Computed values

cadmium zinc mercury selenide Cd₄ZnHgSe₆ in P1
functional: PET-OMat-S+D3(BJ) (machine-learned potential)
V/N: 27.7 Å³/atom

Nb-Cr-Mo compound Nb₂Cr₃Mo in R3̄m, +1% isotropic strain within the (0001) plane
functional: r2SCAN
frequency of the lowest Γ-point optical mode (negative values denote imaginary frequencies): 159.9 1/cm